{"compound": "amorphous In-Ga-Zn-O (In:Ga:Zn = 2:1:2)", "system": "O atom (of a hydroxyl; neighbours Zn at 2.07 Å (which has 3 O), In at 2.24 Å (6 O), Zn at 2.25 Å (5 O); H at 0.966 Å; 0.97 Å from the defect) at interstitial H (charge -1; as a hydroxyl; nearest metals Zn at 2.6 Å, Zn at 2.7 Å, In at 2.7 Å, Ga at 3.0 Å and Zn at 3.2 Å)", "method": "HSE06 ΔSCF on r²SCAN geometries", "remark": "a learned potential made the glass; it may ionize in a larger cell; metals trap two of the electrons, and in HSE06 such forms are almost never as stable as charge +1; includes a lasting rearrangement of the glass; without the cell's charged background, about 0.2 eV higher per unit of positive charge", "O 1s core-level shift (CLS) from the mean O binding energy in the pristine film [eV]": 1.30}